DFT results

In0.1875Al0.375Ga0.4375As0.5P0.5/In0.25Ga0.75As0.8125P0.1875 heterostructure, coherently strained to (001)-oriented GaAs
functional: HSE06 with spin–orbit coupling
conduction band step from In0.1875Al0.375Ga0.4375As0.5P0.5 to In0.25Ga0.75As0.8125P0.1875: -0.421 eV
valence band step from In0.25Ga0.75As0.8125P0.1875 to In0.1875Al0.375Ga0.4375As0.5P0.5: -0.411 eV
calculated band gap of In0.1875Al0.375Ga0.4375As0.5P0.5: 2.00 eV
calculated band gap of In0.25Ga0.75As0.8125P0.1875: 1.17 eV

InAlAs (In fraction 0.8125)/InAsP (P fraction 0.5625) heterostructure, coherently strained to (001)-oriented In0.4375Ga0.5625As
functional: HSE06 with spin–orbit coupling
conduction band step from In0.8125Al0.1875As to InAs0.4375P0.5625: -0.00735 eV
valence band step from InAs0.4375P0.5625 to In0.8125Al0.1875As: 0.148 eV
calculated band gap of In0.8125Al0.1875As: 0.761 eV
calculated band gap of InAs0.4375P0.5625: 0.901 eV

β-Al0.25In0.25Ga1.5O3/β-(Al0.125Ga0.875)2O3 heterostructure, coherently strained to (010)-oriented β-Ga2O3
functional: a dielectric-dependent hybrid with spin–orbit coupling
conduction band step from β-Al0.25In0.25Ga1.5O3 to β-(Al0.125Ga0.875)2O3: 0.233 eV
calculated band gap of β-Al0.25In0.25Ga1.5O3: 5.02 eV
calculated band gap of β-(Al0.125Ga0.875)2O3: 5.24 eV

β-Ga2O3/β-(Al0.125Ga0.875)2O3 heterostructure, coherently strained to (−201)-oriented β-Al0.75Ga1.25O3
functional: a dielectric-dependent hybrid with spin–orbit coupling
conduction band step from β-Ga2O3 to β-(Al0.125Ga0.875)2O3: 0.176 eV
calculated band gap of β-Ga2O3: 5.21 eV
calculated band gap of β-(Al0.125Ga0.875)2O3: 5.42 eV

In0.9375Al0.0625As0.875Sb0.125/In0.5Al0.5As0.9375Sb0.0625 heterostructure, coherently strained to (001)-oriented GaSb
functional: HSE06 with spin–orbit coupling
conduction band step from In0.9375Al0.0625As0.875Sb0.125 to In0.5Al0.5As0.9375Sb0.0625: 0.492 eV
valence band step from In0.5Al0.5As0.9375Sb0.0625 to In0.9375Al0.0625As0.875Sb0.125: 0.142 eV
calculated band gap of In0.9375Al0.0625As0.875Sb0.125: 0.250 eV
calculated band gap of In0.5Al0.5As0.9375Sb0.0625: 0.884 eV

Sr0.5Pb0.5HfO3/barium stannate heterostructure, coherently strained to (001)-oriented BaSnO3
functional: a dielectric-dependent hybrid with spin–orbit coupling
remark: this method failed a lab check: barrier for electrons
conduction band step from Sr0.5Pb0.5HfO3 to BaSnO3: -2.47 eV

ZnCdTe (Zn fraction 0.1875)/CdMgTe (Cd fraction 0.6875) heterostructure, coherently strained to (001)-oriented Zn0.125Cd0.875Te
functional: HSE06 with spin–orbit coupling
conduction band step from Zn0.1875Cd0.8125Te to Cd0.6875Mg0.3125Te: 0.219 eV
valence band step from Cd0.6875Mg0.3125Te to Zn0.1875Cd0.8125Te: 0.196 eV
calculated band gap of Zn0.1875Cd0.8125Te: 1.33 eV
calculated band gap of Cd0.6875Mg0.3125Te: 1.74 eV

In0.1875Al0.0625Ga0.75As/InGaAs (In fraction 0.25) heterostructure, coherently strained to (001)-oriented GaAs
functional: HSE06 with spin–orbit coupling
conduction band step from In0.1875Al0.0625Ga0.75As to In0.25Ga0.75As: -0.109 eV
valence band step from In0.25Ga0.75As to In0.1875Al0.0625Ga0.75As: -0.0629 eV
calculated band gap of In0.1875Al0.0625Ga0.75As: 1.12 eV
calculated band gap of In0.25Ga0.75As: 0.950 eV

Cd0.3125Mg0.6875S/In0.0625Al0.4375Ga0.5As0.8125P0.1875 on Zn0.125Mg0.875S(110)
functional: HSE06 with spin–orbit coupling
remark: this method failed a lab check: barrier for electrons
conduction band step from Cd0.3125Mg0.6875S to In0.0625Al0.4375Ga0.5As0.8125P0.1875: 0.291 eV

ZnMgSe (Zn fraction 0.9375)/germanium heterostructure, coherently strained to (110)-oriented GaAs
functional: HSE06 with spin–orbit coupling
remark: this method failed a lab check: barrier for electrons
conduction band step from Zn0.9375Mg0.0625Se to Ge: -0.0495 eV

InGaAs (In fraction 0.25)/In0.3125Al0.6875As0.5625Sb0.4375 heterostructure, coherently strained to (001)-oriented InP
functional: HSE06 with spin–orbit coupling
conduction band step from In0.25Ga0.75As to In0.3125Al0.6875As0.5625Sb0.4375: 0.861 eV
valence band step from In0.3125Al0.6875As0.5625Sb0.4375 to In0.25Ga0.75As: -0.0854 eV
calculated band gap of In0.25Ga0.75As: 0.609 eV
calculated band gap of In0.3125Al0.6875As0.5625Sb0.4375: 1.38 eV

aluminum arsenide/GaAsSb (Sb fraction 0.375) heterostructure, coherently strained to (001)-oriented GaAs
functional: HSE06 with spin–orbit coupling
conduction band step from AlAs to GaAs0.625Sb0.375: 0.0407 eV
valence band step from GaAs0.625Sb0.375 to AlAs: -1.15 eV
calculated band gap of AlAs: 1.97 eV
calculated band gap of GaAs0.625Sb0.375: 0.859 eV

β-Al0.25In0.25Ga1.5O3/β-Al0.5In0.5GaO3 heterostructure, coherently strained to (010)-oriented β-Al0.25In0.25Ga1.5O3
functional: a dielectric-dependent hybrid with spin–orbit coupling
conduction band step from β-Al0.25In0.25Ga1.5O3 to β-Al0.5In0.5GaO3: -0.0712 eV
calculated band gap of β-Al0.25In0.25Ga1.5O3: 4.94 eV
calculated band gap of β-Al0.5In0.5GaO3: 4.69 eV

β-Al0.5In0.5GaO3/β-(Al0.75In0.25)2O3 heterostructure, coherently strained to (010)-oriented β-Al0.5In0.5GaO3
functional: a dielectric-dependent hybrid with spin–orbit coupling
conduction band step from β-Al0.5In0.5GaO3 to β-(Al0.75In0.25)2O3: 0.855 eV
calculated band gap of β-Al0.5In0.5GaO3: 4.68 eV
calculated band gap of β-(Al0.75In0.25)2O3: 5.94 eV

AlAsSb (Sb fraction 0.25)/InAlAs (In fraction 0.3125) heterostructure, coherently strained to (110)-oriented In0.3125Al0.6875As
functional: HSE06 with spin–orbit coupling
conduction band step from AlAs0.75Sb0.25 to In0.3125Al0.6875As: 0.0935 eV
valence band step from In0.3125Al0.6875As to AlAs0.75Sb0.25: 0.163 eV
calculated band gap of AlAs0.75Sb0.25: 1.62 eV
calculated band gap of In0.3125Al0.6875As: 1.88 eV

Si0.625Ge0.375/Si0.125Ge0.875 on Si0.25Ge0.75(110)
functional: HSE06 with spin–orbit coupling
conduction band step from Si0.625Ge0.375 to Si0.125Ge0.875: 0.256 eV
valence band step from Si0.125Ge0.875 to Si0.625Ge0.375: -0.369 eV
calculated band gap of Si0.625Ge0.375: 0.939 eV
calculated band gap of Si0.125Ge0.875: 0.826 eV

In0.0625Al0.875Ga0.0625Sb/InAsSb (Sb fraction 0.375) heterostructure, coherently strained to (001)-oriented InAs0.625Sb0.375
functional: HSE06 with spin–orbit coupling
remark: a layer has next to no gap
conduction band step from In0.0625Al0.875Ga0.0625Sb to InAs0.625Sb0.375: -1.28 eV
valence band step from InAs0.625Sb0.375 to In0.0625Al0.875Ga0.0625Sb: -0.0689 eV
calculated band gap of In0.0625Al0.875Ga0.0625Sb: 1.35 eV
calculated band gap of InAs0.625Sb0.375: 0.00490 eV

InGaN (In fraction 0.375)/InGaN (In fraction 0.1875) heterostructure, coherently strained to (0001)-oriented In0.375Ga0.625N
functional: HSE06 with spin–orbit coupling
conduction band step from In0.375Ga0.625N to In0.1875Ga0.8125N: 0.313 eV
calculated band gap of In0.375Ga0.625N: 1.87 eV
calculated band gap of In0.1875Ga0.8125N: 2.29 eV

AlAsP (P fraction 0.25)/In0.3125Al0.6875As0.625P0.375 heterostructure, coherently strained to (001)-oriented GaAs
functional: HSE06 with spin–orbit coupling
conduction band step from AlAs0.75P0.25 to In0.3125Al0.6875As0.625P0.375: 0.171 eV
valence band step from In0.3125Al0.6875As0.625P0.375 to AlAs0.75P0.25: -0.187 eV
calculated band gap of AlAs0.75P0.25: 1.94 eV
calculated band gap of In0.3125Al0.6875As0.625P0.375: 1.92 eV

GaPSb (Sb fraction 0.75)/InAlP (In fraction 0.875) heterostructure, coherently strained to (001)-oriented InP
functional: HSE06 with spin–orbit coupling
conduction band step from GaP0.25Sb0.75 to In0.875Al0.125P: -0.276 eV
valence band step from In0.875Al0.125P to GaP0.25Sb0.75: 0.991 eV
calculated band gap of GaP0.25Sb0.75: 0.858 eV
calculated band gap of In0.875Al0.125P: 1.57 eV

AlAsP (P fraction 0.375)/GaPSb (Sb fraction 0.75) heterostructure, coherently strained to (001)-oriented In0.25Ga0.75As
functional: HSE06 with spin–orbit coupling
conduction band step from AlAs0.625P0.375 to GaP0.25Sb0.75: 0.426 eV
valence band step from GaP0.25Sb0.75 to AlAs0.625P0.375: -1.31 eV
calculated band gap of AlAs0.625P0.375: 1.74 eV
calculated band gap of GaP0.25Sb0.75: 0.863 eV

Y0.5Bi0.5ScO3/Ba0.5Sr0.5TiO3 heterostructure, coherently strained to (001)-oriented K0.5Ag0.5NbO3
functional: a dielectric-dependent hybrid with spin–orbit coupling
remark: this method failed a lab check: barrier for electrons
conduction band step from Y0.5Bi0.5ScO3 to Ba0.5Sr0.5TiO3: -1.55 eV

gallium nitride/In0.1875Al0.125Ga0.6875N heterostructure, coherently strained to (0001)-oriented GaN
functional: HSE06 with spin–orbit coupling
conduction band step from GaN to In0.1875Al0.125Ga0.6875N: -0.349 eV
calculated band gap of GaN: 3.22 eV
calculated band gap of In0.1875Al0.125Ga0.6875N: 2.76 eV

AlGaAs (Al fraction 0.125)/In0.1875Ga0.8125As0.0625P0.9375 heterostructure, coherently strained to (001)-oriented GaAs
functional: HSE06 with spin–orbit coupling
conduction band step from Al0.125Ga0.875As to In0.1875Ga0.8125As0.0625P0.9375: 0.152 eV
valence band step from In0.1875Ga0.8125As0.0625P0.9375 to Al0.125Ga0.875As: 0.250 eV
calculated band gap of Al0.125Ga0.875As: 1.44 eV
calculated band gap of In0.1875Ga0.8125As0.0625P0.9375: 1.84 eV

Si0.28125Ge0.71875/Si0.90625Sn0.09375 on Si(001)
functional: HSE06 with spin–orbit coupling
conduction band step from Si0.28125Ge0.71875 to Si0.90625Sn0.09375: -0.295 eV
valence band step from Si0.90625Sn0.09375 to Si0.28125Ge0.71875: 0.358 eV
calculated band gap of Si0.28125Ge0.71875: 0.630 eV
calculated band gap of Si0.90625Sn0.09375: 0.693 eV

InAs/InAs0.125P0.875 on InP(001)
functional: HSE06 with spin–orbit coupling
conduction band step from InAs to InAs0.125P0.875: 0.415 eV
valence band step from InAs0.125P0.875 to InAs: 0.501 eV
calculated band gap of InAs: 0.319 eV
calculated band gap of InAs0.125P0.875: 1.23 eV

GaPSb (Sb fraction 0.1875)/Al0.875Ga0.125As0.875P0.125 heterostructure, coherently strained to (001)-oriented GaAs
functional: HSE06 with spin–orbit coupling
conduction band step from GaP0.8125Sb0.1875 to Al0.875Ga0.125As0.875P0.125: -0.0610 eV
valence band step from Al0.875Ga0.125As0.875P0.125 to GaP0.8125Sb0.1875: 0.562 eV
calculated band gap of GaP0.8125Sb0.1875: 1.46 eV
calculated band gap of Al0.875Ga0.125As0.875P0.125: 1.96 eV

InGaAs (In fraction 0.5625)/In0.5625Al0.4375As0.4375P0.5625 heterostructure, coherently strained to (001)-oriented InP
functional: HSE06 with spin–orbit coupling
conduction band step from In0.5625Ga0.4375As to In0.5625Al0.4375As0.4375P0.5625: 0.684 eV
valence band step from In0.5625Al0.4375As0.4375P0.5625 to In0.5625Ga0.4375As: 0.397 eV
calculated band gap of In0.5625Ga0.4375As: 0.601 eV
calculated band gap of In0.5625Al0.4375As0.4375P0.5625: 1.68 eV

MgSeTe (Te fraction 0.375)/gallium antimonide heterostructure, coherently strained to (110)-oriented GaSb
functional: HSE06 with spin–orbit coupling
remark: this method failed a lab check: barrier for electrons
conduction band step from MgSe0.625Te0.375 to GaSb: -0.378 eV

KTa0.25Sb0.75O3/KTa0.5Sb0.5O3 on KTa0.75Sb0.25O3(001)
functional: a dielectric-dependent hybrid with spin–orbit coupling
remark: this method failed a lab check: barrier for electrons
conduction band step from KTa0.25Sb0.75O3 to KTa0.5Sb0.5O3: 1.90 eV

In0.0625Ga0.9375As/Al0.875Ga0.125As on GaAs(001)
functional: HSE06 with spin–orbit coupling
conduction band step from In0.0625Ga0.9375As to Al0.875Ga0.125As: 0.239 eV
valence band step from Al0.875Ga0.125As to In0.0625Ga0.9375As: 0.535 eV
calculated band gap of In0.0625Ga0.9375As: 1.19 eV
calculated band gap of Al0.875Ga0.125As: 1.96 eV

MgS/MgS0.9375Te0.0625 on MgS0.875Te0.125(001)
functional: HSE06 with spin–orbit coupling
conduction band step from MgS to MgS0.9375Te0.0625: -0.0550 eV
valence band step from MgS0.9375Te0.0625 to MgS: -0.744 eV
calculated band gap of MgS: 4.42 eV
calculated band gap of MgS0.9375Te0.0625: 3.62 eV